Crystal & Symmetry & System & Theory & Remark & Result \\
\hline
TiRh$_2$In & P4/mmm, No. 123 & - & PET-MAD-S 1.6 (machine-learned potential) & doubtful: it relaxed to a cell whose proportions differ from the given one's by over 8% & bulk modulus 165 GPa \\
RbNaTeCl$_6$ & P312, No. 149 & -1.2% strain applied along the [1$\bar{1}$00] axis & r²SCAN+D3(BJ) & - & calculated band gap 3.4 eV \\
RuIr$_5$ & Cmmm, No. 65 & - & PBEsol+DMFT & - & largest lasting moment of a d shell in the paramagnet 0.129 μB; largest instantaneous moment of a d shell 1.568 μB; mass enhancement of the quasiparticles 1.040 \\
CaMgAgLa & Imm2, No. 44 & - & AM05 & - & density of states within about 0.4 eV of the Fermi level 0.792 states/eV per atom; energy of mixing from CaMg2La and CaAg2La in the Fm-3m structure 45.81 meV/atom \\
LaFe2P2 & I4/mmm & at 6 GPa & vdW-DF2 & without LO-TO splitting & top optical phonon 397 cm-1 \\
RbCN & Pmmn & - & AK13 & doubtful & hole mass (harmonic mean over directions) 5.388 m_e \\
ZnHfO3 & R3c & - & MACE-MPA-0 (machine-learned potential) & doubtful & bulk modulus 187 GPa \\
Bi$_2$OS$_2$ & P4/nmm, No. 129 & under +6.75% shear between [001] and [100] & HSE06+D3 & - & mean distance to the nearest neighbour 2.457 Å; shortest distance from O to its first shell of neighbours 2.300 Å; longest distance from O to its first shell of neighbours 2.351 Å \\